According to transition-state theory on r²SCAN+rVV10, the reaction O-H* + O-VOCl2* → (O)2VOCl* + HCl (later ligand exchange; following O-H* + VOCl3 → O-VOCl2* + HCl; the grafted V is bonded to one O of the surface) on amorphous SiO2 with 4.1 OH groups per square nanometer (slab model with a 1.45 nm² lateral cell) (remark: this method missed its lab check on barriers; one patch of a glass that a learned potential made) has a log10 of the rate coefficient in s⁻¹ for crossing the barrier from the path's starting point at 100 °C of 4.4, a log10 of the rate coefficient in s⁻¹ for crossing the barrier from the path's starting point at 200 °C of 5.9, a log10 of the rate coefficient in s⁻¹ for crossing the barrier from the path's starting point at 300 °C of 6.9 and a log10 of the rate coefficient in s⁻¹ for crossing the barrier from the path's starting point at 400 °C of 7.5.